* an Al vacancy near the interface of SiO2 on the polar faces of Al0.25Ga0.75N, 3.9 Å into the Al0.25Ga0.75N from interface 2, the N face, (000-1), of Al0.25Ga0.75N against SiO2, at a site bonded to 4 N: HSE (remark: one site in one model; a metastable level; the defect moves or rebonds away from this site; not converged with the cell's size; a broken-symmetry spin state; this method missed its lab check; includes rebonding) defect level above the Al$_{0.25}$Ga$_{0.75}$N VBM for a change of charge from +2 to +1 with atoms frozen in the initial-state geometry 2.92 eV, lattice relaxation energy following the vertical +2 → +1 transition 1.76 eV, offset ΔQ of the potential energy minima in the configuration coordinate diagram, +2/+1 12.6 amu^½ Å
* beta-Ga2O3 (C2/m), Ce on Ga's site, octahedral Ga site, charge +1, no free-carrier scattering, 1e20 defects/cm³: r2SCAN + T-matrix and Boltzmann transport (remark: this method missed its lab check on dopants that give free carriers; the defect's scattering is probably a little low) mean phonon-defect scattering rate τ⁻¹ at a frequency of 1.5 THz 38 ns⁻¹, mean phonon-defect scattering rate τ⁻¹ at a frequency of 2 THz 82 ns⁻¹, mean phonon-defect scattering rate τ⁻¹ at a frequency of 3 THz 110 ns⁻¹, mean phonon-defect scattering rate τ⁻¹ at a frequency of 4 THz 85 ns⁻¹, mean phonon-defect scattering rate τ⁻¹ at a frequency of 6 THz 83 ns⁻¹